ωB97M-V/SMD//B3LYP-D4 predicts that aqueous-phase rupture of the Si–O linkage by H2O in aluminum silicate modeled as the cluster Si(OH)₃-OAl(OH)₂(H₂O) (extra explicit H2O: 3, medium: pure water, mechanism: associative) (remark: this method missed its lab check; the metal has fewer neighbors than in many solids, so may react far more easily than its film; the metal may hold too few waters; forms with a further bridge, which can be much lower, were left out) has a continuum solvation component of the Gibbs free energy barrier at 25 °C of 6.9 kJ mol⁻¹, a zero-point energy contribution to the Gibbs free energy of activation at 25 °C of -2.6 kJ mol⁻¹, a thermal correction to ΔH‡ at 25 °C (ZPE not included) of -0.6 kJ mol⁻¹ and an entropic contribution (−TΔS‡) to the Gibbs free energy of activation at 25 °C of 1.1 kJ mol⁻¹.